Task: estimate the PBEsol result for Pt₂LuSi [Pnma] (r2SCAN-relaxed structure, c < b < a).
Answer: product of bulk resistivity and electron mean free path for current along a, with constant mean free path 34.6 ×10⁻¹⁶ Ω m², product of bulk resistivity and electron mean free path for current along b, with constant mean free path 19.3 ×10⁻¹⁶ Ω m², (ρ₀λ)_c, constant mean free path 18.6 ×10⁻¹⁶ Ω m² and constant-mean-free-path ρλ (harmonic mean over the three principal axes) 22.3 ×10⁻¹⁶ Ω m²